formula  system  functional  remark  ¹¹⁵In quadrupolar coupling constant C_Q [MHz]
amorphous InGaZnO4 cooled from the melt at 3 K/ps  In atom (bonded to 6 O at 2.10 to 2.51 Å), quenched, defect-free, sample ID 3  r²SCAN with semicore states  such values missed their lab check, which had only other elements; a learned potential made the glass  -287